## ZrTi2Se6, sheet
r²SCAN results
remark: doubtful: the cell and its end members may not have kept one structure
ΔE$_{mix}$ vs. isostructural 2D TiSe$_{2}$ and 2D ZrSe$_{2}$: 16.46 meV per atom